DFT results

CdAl2B6 in P6/mmm, #191
functional: DFT-LDA
volume: 9.1 Å³/atom

C6H10INPbS2 in P-1, #2
functional: rVV10
volume: 12.4 Å³/atom

CsMg2Hg2As3 in Pmmm, #47
functional: PET-MAD-S 1.6 (machine-learned potential)
bulk modulus: 30 GPa

NiTl2F6 in P-3m1
functional: GGA-PBEsol
energy of formation: -1.70 eV/atom